Formula  Space group  Case  Theory  Remark  Result
CrB-type SrGe  -  holes  r2SCAN + SOC  The undoped crystal's own electrons and holes change the coefficient by 10 μV/K or more up to 10²¹ per cm³ at 300 K, up to 10²¹ at 600 K and up to 10²¹ at 900 K, and the second set's often at heavier doping and lower temperature too. Those values, of which some even have their sign reversed, hang on the overlap, and on giving electrons and holes the same relaxation time. r2SCAN can close a real gap  Seebeck coefficient α for a doping density of 1e+18/cm³ at 900 K -16 μV K⁻¹; Seebeck coefficient α for a doping density of 1e+19/cm³ at 900 K -16 μV K⁻¹; Seebeck coefficient α for a doping density of 1e+20/cm³ at 900 K -16 μV K⁻¹; Seebeck coefficient α for a doping density of 1e+21/cm³ at 900 K -13 μV K⁻¹
orthorhombic Bi2MoO6  Pca21  -  r2SCAN  signs depend on the cell's orientation  electronic contribution to the electro-optic coefficient r13 0.63 pm/V; electronic contribution to the electro-optic coefficient r51 0.67 pm/V; electronic contribution to the electro-optic coefficient r33 0.97 pm/V; electronic contribution to the electro-optic coefficient r42 0.67 pm/V; electronic contribution to the electro-optic coefficient r23 0.62 pm/V
kröhnkite-type Na2Cd(SO4)2·2H2O  -  -  r2SCAN  -  average second-order on-site IFC of Na atoms 39 N/m; average second-order on-site IFC of Cd atoms 147 N/m; average second-order on-site IFC of H atoms 251 N/m; average second-order on-site IFC of S atoms 1223 N/m; average second-order on-site IFC of O atoms 391 N/m
rhombohedral LaWN3  R3c  -  r2SCAN  -  volume 13.0 Å3/atom
tetragonal ScRuSbO6  P42nm  -  r2SCAN  -  per-axis rms displacement of Sc atoms from equilibrium at 0 K 0.040 angstrom; per-axis rms displacement of Ru atoms from equilibrium at 0 K 0.029 angstrom; per-axis rms displacement of Sb atoms from equilibrium at 0 K 0.028 angstrom; per-axis rms displacement of O atoms from equilibrium at 0 K 0.053 angstrom
triclinic SrSe2O5  P-1  holes  r2SCAN + SOC  The holes are so heavy that they may hop rather than move in bands, which the calculation assumes  Seebeck coefficient α for a doping density of 1e+18/cm³ at 600 K 743 μV K⁻¹; Seebeck coefficient α for a doping density of 1e+19/cm³ at 600 K 544 μV K⁻¹; Seebeck coefficient α for a doping density of 1e+20/cm³ at 600 K 346 μV K⁻¹; Seebeck coefficient α for a doping density of 1e+21/cm³ at 600 K 152 μV K⁻¹
orthorhombic ordered In0.5Al0.5PSe4  P222  -  r2SCAN and r2SCAN+rVV10  -  highest polar LO phonon frequency 481 cm⁻¹
monoclinic ordered Sc2Se2.5S0.5  C2/m  temperature: 300 K  r2SCAN  -  κ_lat 3.5 W/m·K; lattice thermal conductivity κl in the absence of isotopic disorder 3.6 W/m·K; κL at 100 nm grain size 2.4 W/m·K; lattice thermal diffusivity αL 2.1 mm²/s; volumetric specific heat at constant volume 1.64 MJ/(m³ K); Cv-weighted anharmonic phonon linewidth as % of frequency 1.9
Zn2Ni3O8  P63mc  at 600 K  r2SCAN+U  -  a-axis lattice thermal conductivity 7.9 W/m·K; κL,b 7.9 W/m·K; LTC along the c-axis 4.3 W/m·K
GaAlP2  I-42d  at 300 K  r2SCAN  -  median mean free path of heat carriers 850 nm; median velocity of the phonons responsible for heat conduction 3.7 km s⁻¹; τ_median of heat-conducting phonons 230 ps
tetragonal ScCoAl5  P4/mmm  -  r2SCAN  -  per-axis rms displacement of Sc atoms from equilibrium at 0 K 0.041 angstrom; per-axis rms displacement of Co atoms from equilibrium at 0 K 0.038 angstrom; per-axis rms displacement of Al atoms from equilibrium at 0 K 0.051 angstrom
orthorhombic TaNiTe5  Cmcm  -  HSE06 + SOC  -  intrinsic carrier density at 300 K 2.9e+21 cm⁻³; intrinsic carrier density at 600 K 2.9e+21 cm⁻³; intrinsic carrier density at 900 K 3e+21 cm⁻³
orthorhombic BaAlSi4O3N5  Cmc21  -  r2SCAN  -  root mean square displacement (RMSD) of Si along the crystallographic a axis at 298 K 0.055 angstrom; Si rms displacement from equilibrium along b, ⟨u_b²⟩^(1/2), at 298 K 0.063 angstrom; u_rms of Si along c at 298 K 0.053 angstrom; root mean square displacement (RMSD) of O along the crystallographic a axis at 298 K 0.110 angstrom; O rms displacement from equilibrium along b, ⟨u_b²⟩^(1/2), at 298 K 0.069 angstrom; u_rms of O along c at 298 K 0.090 angstrom
triclinic CaPdVO5  P-1  temperature: 300 K  r2SCAN  -  median mean free path of heat carriers 10 nm; median velocity of the phonons responsible for heat conduction 2.9 km s⁻¹; τ_median of heat-conducting phonons 3.6 ps
orthorhombic AgInTeS  I212121  -  r2SCAN+rVV10 and r2SCAN  -  electron Fröhlich coupling constant 0.234; polaronic binding energy of a conduction electron 6.3 meV; electron polaron effective mass 0.10 m_e; hole polaron coupling constant (Froehlich alpha) 0.592; hole-polaron binding energy Eb 16 meV; m* (hole polaron) 0.91 m_e
triclinic CaAs2S4  P1  -  r2SCAN and r2SCAN+rVV10  signs depend on the cell's orientation  linear EO (Pockels) coefficient r52 1.09 pm/V; linear EO (Pockels) coefficient r62 0.75 pm/V; linear EO (Pockels) coefficient r43 -0.74 pm/V; linear EO (Pockels) coefficient r61 0.68 pm/V; linear EO (Pockels) coefficient r63 0.61 pm/V; linear EO (Pockels) coefficient r41 0.15 pm/V
trigonal SrMg2F6  P-31m  temperature: 600 K  r2SCAN  -  lattice thermal conductivity κL of an individual 100 nm crystallite along the a axis 2.7 W/m·K; lattice contribution to the thermal conductivity along b within one grain of size 100 nm 2.7 W/m·K; lattice thermal conductivity along the c axis within a single 100 nm grain 1.9 W/m·K
rhombohedral MgHfO3  R3c  -  r2SCAN  -  average second-order on-site IFC of Mg atoms 164 N/m; average second-order on-site IFC of Hf atoms 398 N/m; average second-order on-site IFC of O atoms 213 N/m
tetragonal KNaLaNbO5  P4/nmm  -  r2SCAN  -  constant-volume specific heat (Cv, 298 K) 0.489 kJ/(kg K)
trigonal GeAs4Se7  P-3m1  -  r2SCAN+rVV10  has imaginary modes; without LO-TO splitting  highest phonon wavenumber at q = 0 (without LO–TO splitting) 251 cm⁻¹
tetragonal Tl2CdGeTe4  I-42m  -  r2SCAN+rVV10 and r2SCAN  -  elastic stiffness C11 38.8 GPa; elastic stiffness C12 20.0 GPa; elastic stiffness C13 17.7 GPa; elastic stiffness C33 60.9 GPa; elastic stiffness C44 13.9 GPa; elastic stiffness C66 13.2 GPa
hexagonal Rb6HgSe4  P63mc  -  r2SCAN  -  ordinary index of refraction no (E ⊥ c) 1.964; refractive index for polarisation parallel to the c-axis 1.987
CoSb2O4  P42/m  at 600 K  r2SCAN+U  -  a-axis lattice thermal conductivity 1.3 W/m·K; κL,b 1.3 W/m·K; LTC along the c-axis 1.6 W/m·K
orthorhombic BaCaGe  Pnma  temperature: 300 K  r2SCAN  -  κ_lat 1.3 W/m·K; lattice thermal conductivity κl in the absence of isotopic disorder 1.4 W/m·K; κL at 100 nm grain size 0.95 W/m·K; lattice thermal diffusivity αL 1.1 mm²/s; volumetric specific heat at constant volume 1.21 MJ/(m³ K); Cv-weighted anharmonic phonon linewidth as % of frequency 2.3